Computed values

Formula & System & Method & Remark & Result \\
\hline
single Cl adsorbate per surface cell on the Si-terminated (111) surface of fluorite CoSi2 & cleaved so that the top layer lies 0.77 Å above the next layer, (Co), surface cell of 147 Å² & r2SCAN + Boltzmann transport & this method missed its lab check on pure metals & 1 - p (0 for a specular surface) 0.496; one surface's contribution to (ρ − ρ_0)d in a thick film 9.36 μΩ cm nm; diffuse electron scattering cross section per defect 26.7 Å²; rise in ρd above the clean-surface value, normalised to one defect per nm² 5.04 μΩ cm nm \\
NiAl(110) (CsCl structure) roughened with 0.25 ML of native adatoms randomly placed on lattice sites & sample-averaged (N = 2), 93 Å² surface area per cell & LAK + Boltzmann transport & the same calculation in r2SCAN missed its lab check on pure metals & 1 - p (0 for a specular surface) 0.671; Δρ·d per surface, thick-film limit, averaged over current directions 9.34 μΩ cm nm; (ρ − ρ_bulk)·d per surface of a thick film, current parallel to [001] 7.08 μΩ cm nm; (ρ − ρ_bulk)·d per surface of a thick film, current parallel to [1-10] 11.59 μΩ cm nm \\
(111)-oriented cubic L12 Al3Lu at a coverage of one hydrogen adatom per cell & slab cell with in-plane area A = 120 Å^2 & LAK + Boltzmann transport & the same calculation in r2SCAN missed its lab check on pure metals & 1 - p (0 for a specular surface) 0.627; one surface's contribution to (ρ − ρ_0)d in a thick film 13.87 μΩ cm nm; diffuse electron scattering cross section per defect -1.9 Å²; rise in ρd above the clean-surface value, normalised to one defect per nm² -0.42 μΩ cm nm \\
RuAl(110) (CsCl structure) roughened with 0.5 ML of native adatoms randomly placed on lattice sites & sample-averaged (N = 2), 101 Å² surface area per cell & r2SCAN + Boltzmann transport & this method missed its lab check on pure metals; a lower electronic state was found but not used & 1 - p (0 for a specular surface) 0.770; Δρ·d per surface, thick-film limit, averaged over current directions 8.40 μΩ cm nm; (ρ − ρ_bulk)·d per surface of a thick film, current parallel to [001] 4.76 μΩ cm nm; (ρ − ρ_bulk)·d per surface of a thick film, current parallel to [1-10] 12.04 μΩ cm nm \\